DFT results

CuV₂Ti in F4̄3m | WC | density of states within about 0.2 eV of the Fermi energy 1.139 states/eV per atom | ⟨vF⟩ 2.306 10⁵ m/s
TaTiCd in P4/nmm | SG4 | density of states within about 0.2 eV of the Fermi energy 0.762 states/eV per atom
GeSn₄C in Cm, 4.5 GPa | r²SCAN | density of states within about 0.2 eV of the Fermi energy 0.115 states/eV per atom
SrCa2Cu in P4mm, on the lattice of SrCa2Au | LDA | density of states within about 0.2 eV of the Fermi energy 0.931 states/eV per atom | ⟨vF⟩ 3.193 10⁵ m/s
RhNiMo₂ in Cmmm | r²SCAN | density of states within about 0.2 eV of the Fermi energy 0.841 states/eV per atom | ⟨vF⟩ 3.672 10⁵ m/s | intraband plasma frequency ωp (isotropic average) 6.103 eV | direction-averaged ρλ 7.460 10⁻¹⁶ Ω m²
Ga₂AlGe in P4/mmm | GGA-PBEsol | density of states within about 0.2 eV of the Fermi energy 0.383 states/eV per atom | intraband plasma frequency ωp (isotropic average) 11.12 eV | free-carrier plasma energy in the ab plane 10.95 eV | ωp ∥ c 11.45 eV | direction-averaged ρλ 6.122 10⁻¹⁶ Ω m² | resistivity–mean free path product in the basal plane 6.303 10⁻¹⁶ Ω m²
Ga₄NP₂As in Amm2 | r²SCAN | density of states within about 0.2 eV of the Fermi energy 0.060 states/eV per atom
BaCuZnIn in R3m, on the lattice of BaPtZnIn | MS-B86bl | density of states within about 0.2 eV of the Fermi energy 0.694 states/eV per atom | ⟨vF⟩ 4.106 10⁵ m/s
AlZn₂YMg in I4̄m2 | OFR2 | density of states within about 0.2 eV of the Fermi energy 0.422 states/eV per atom
AlV₂C MAX phase | optB88-vdW | density of states within about 0.2 eV of the Fermi energy 0.593 states/eV per atom
AlCuTi in P4/nmm, in the VCuAl lattice | r2SCAN-L | density of states within about 0.2 eV of the Fermi energy 0.758 states/eV per atom
ordered GaP₀.₂₅As₀.₂₅Sb₀.₅ in R3m | GGA-PBEsol | density of states within about 0.2 eV of the Fermi energy 0.037 states/eV per atom | arithmetic mean of the Voigt and Reuss shear moduli 35.97 GPa | E_VRH 90.12 GPa | c11 112.0 GPa | c12 36.97 GPa | c13 30.36 GPa
AlTiHf₂ in Fm3̄m | MN12-SX | density of states within about 0.2 eV of the Fermi energy 0.477 states/eV per atom | degree of spin polarisation around EF -66.11 % | max. atomic spin moment ms 1.574 μ_B
MoZr₄ in C2/m, in the Ta₄Mo lattice | r2SCAN+SOC | density of states within about 0.2 eV of the Fermi energy 1.063 states/eV per atom
CGe₃ in P4̄m2 | WC | density of states within about 0.2 eV of the Fermi energy 0.118 states/eV per atom
TiNbC2 in R3m, on the lattice of TiCrC2 | HSE | density of states within about 0.2 eV of the Fermi energy 0.289 states/eV per atom | ⟨vF⟩ 4.910 10⁵ m/s